DFT results

Task: estimate the DFT-r2SCAN result for Sc2B (P63/mmc).
Answer: E_form -0.43 eV per atom

Task: estimate the DFT-r2SCAN result for BiGaO3 (P63/mmc).
Answer: elastic shear modulus 50 GPa and Young's modulus (Y) 135 GPa